Calculated properties

alpha-zirconium by HSE06 → density of states within about 0.2 eV of the Fermi level 0.600 states/eV per atom, mean Fermi velocity 4.858 10⁵ m/s
Hf₂SSe₂Te [P3m1] by LDA → density of states within about 0.2 eV of the Fermi level 0.211 states/eV per atom
SrCoSi6 [P4/mmm] by vdW-DF2 → density of states within about 0.2 eV of the Fermi level 0.249 states/eV per atom
SnFeLa₂ [R3m] by r2SCAN (remark: not the ground state) → density of states within about 0.2 eV of the Fermi level 0.542 states/eV per atom, mean Fermi velocity 2.649 10⁵ m/s, spin polarisation near the Fermi level -13.27 %, largest spin moment on one atom 2.806 μB
VOs [Pm-3m] by r2SCAN → density of states within about 0.2 eV of the Fermi level 1.277 states/eV per atom, mean Fermi velocity 3.898 10⁵ m/s
RhNa₂ [Fm3̄m], under an applied pressure of 4 GPa by SCAN → density of states within about 0.2 eV of the Fermi level 1.361 states/eV per atom, mean Fermi velocity 1.340 10⁵ m/s, spin polarisation near the Fermi level -79.83 %, largest spin moment on one atom 0.761 μB
IrPtNi2Si2 [P4mm] by vdW-DF3-opt2 → density of states within about 0.2 eV of the Fermi level 0.400 states/eV per atom
CuCdOS [P4/nmm], (100) plane strained biaxially by +1.5%, remaining dimensions unchanged by r²SCAN+SOC → density of states within about 0.2 eV of the Fermi level 0.237 states/eV per atom, energy relative to the unstrained cell 3.052 meV/atom, mean in-plane stress, positive in tension 2.007 GPa
ZnLuIn [P6̄2m] by HSE06 (remark: doubtful) → density of states within about 0.2 eV of the Fermi level 0.238 states/eV per atom
Sn₂Ga [C2/m] by r2SCAN → density of states within about 0.2 eV of the Fermi level 0.456 states/eV per atom, mean Fermi velocity 11.78 10⁵ m/s, Drude plasma energy (mean over directions) 9.823 eV, resistivity times mean free path, ρλ (mean over directions) 7.324 10⁻¹⁶ Ω m²
Sn₂Ag₂Ba [I4/mmm] by r²SCAN+SOC → density of states within about 0.2 eV of the Fermi level 0.353 states/eV per atom
Pd₃Si₂ [R3̄m] by TM → density of states within about 0.2 eV of the Fermi level 0.463 states/eV per atom
Bi2SeS [R3m] by PBEsol → density of states within about 0.2 eV of the Fermi level 0.387 states/eV per atom, mean Fermi velocity 7.150 10⁵ m/s
ZrSi2-type hafnium disilicide, (010) plane strained biaxially by +1.5%, remaining dimensions unchanged by rev-vdW-DF2 → density of states within about 0.2 eV of the Fermi level 0.273 states/eV per atom
Ru₂LaGe₂ [I4/mmm] by PBEsol → density of states within about 0.2 eV of the Fermi level 0.465 states/eV per atom
ordered Zr₀.₅Ti₀.₅Te₂ [P2/m], uniaxial strain ∥ [001]: -3%, transverse dimensions constant by rVV10 (remark: doubtful) → density of states within about 0.2 eV of the Fermi level 0.383 states/eV per atom
Pd₅MgTe [P4/mmm] by r2SCAN → density of states within about 0.2 eV of the Fermi level 0.276 states/eV per atom
AlHf₅ [Cmmm] by r2SCAN → density of states within about 0.2 eV of the Fermi level 0.957 states/eV per atom
PbSi₄C [Imm2] by PBEsol → density of states within about 0.2 eV of the Fermi level 0.284 states/eV per atom
CuCo₂Hf [P4/mmm] by BLYP → density of states within about 0.2 eV of the Fermi level 0.948 states/eV per atom, mean Fermi velocity 1.900 10⁵ m/s, spin polarisation near the Fermi level -79.06 %, largest spin moment on one atom 0.447 μB
Ru₃As₂ [P3̄m1], constrained to the Ru₃P₂ lattice by PBEsol → density of states within about 0.2 eV of the Fermi level 0.526 states/eV per atom
Z phase (CrTaN) by HSE06 → density of states within about 0.2 eV of the Fermi level 0.271 states/eV per atom
ScZrRuPt [F-43m], +1% biaxial strain in the (001) plane by BLYP → density of states within about 0.2 eV of the Fermi level 0.744 states/eV per atom, mean Fermi velocity 4.392 10⁵ m/s, mean in-plane stress, positive in tension 0.202 GPa
RuRhGa2 [P4/mmm] by r2SCAN → density of states within about 0.2 eV of the Fermi level 0.296 states/eV per atom, mean Fermi velocity 7.191 10⁵ m/s, Drude plasma energy (mean over directions) 5.818 eV, Drude plasma energy (in the basal plane) 5.885 eV, Drude plasma energy (along c) 5.681 eV, resistivity times mean free path, ρλ (mean over directions) 11.85 10⁻¹⁶ Ω m²
RuMo [Pm3̄m], constrained to the VRu lattice by PBEsol → density of states within about 0.2 eV of the Fermi level 1.804 states/eV per atom, mean Fermi velocity 3.806 10⁵ m/s
InFe [P6/mmm] by LAK → density of states within about 0.2 eV of the Fermi level 0.485 states/eV per atom, spin polarisation near the Fermi level -46.39 %, largest spin moment on one atom 2.808 μB
TiZrSi [P6̄2m] by SCAN → density of states within about 0.2 eV of the Fermi level 0.611 states/eV per atom
CuAu2AgIn [P3m1] by r2SCAN → density of states within about 0.2 eV of the Fermi level 0.278 states/eV per atom
Sn₂VS₃Se₃ [R3], (0001) plane strained biaxially by +2.4%, remaining dimensions unchanged by r²SCAN+D3(BJ) → density of states within about 0.2 eV of the Fermi level 0.285 states/eV per atom, energy relative to the unstrained cell 12.45 meV/atom, mean in-plane stress, positive in tension 3.409 GPa
NbCu₂As₂ [P3̄m1] by r2SCAN → density of states within about 0.2 eV of the Fermi level 0.620 states/eV per atom
C54 titanium disilicide [Fddd], -0.8% (100) biaxial strain by optB88-vdW → density of states within about 0.2 eV of the Fermi level 0.366 states/eV per atom
Ru₄W₃Ta₂ [P3̄m1], constrained to the Ta₂W₃Mo₄ lattice by PBEsol (remark: doubtful) → density of states within about 0.2 eV of the Fermi level 1.194 states/eV per atom